Q: What does PET-OMat-S (machine-learned potential) give for IrAg3 in Pnnm?
A: The E_form is 0.28 eV per atom.

Q: What does PBE+D3(BJ) give for NbW₂MoSe₈ in Imm2?
A: The E_form is -0.65 eV per atom.

Q: What does revPBE give for Pd2RuPtSi8 in Pmm2 (remark: doubtful: it includes the strain energy of another functional's geometry)?
A: The E_form is -0.26 eV per atom.

Q: What does rSCAN give for HfSiC₂ in R3m (remark: doubtful: it includes the strain energy of another functional's geometry)?
A: The E_form is -0.13 eV per atom.

Task: estimate the GGA-PBE result for In₄As₃Sb in Amm2.
Answer: E_form -0.20 eV per atom

Task: estimate the revPBE result for LuGaAl₂O₆ in R3.
Answer: E_form -2.57 eV per atom

Q: What does PBE+U give for AgMnTaO₄ in P4₃22?
A: The E_form is -2.25 eV per atom.

Q: What does r²SCAN+SOC give for HfW₂N₃ in I4/mmm?
A: The E_form is -0.46 eV per atom.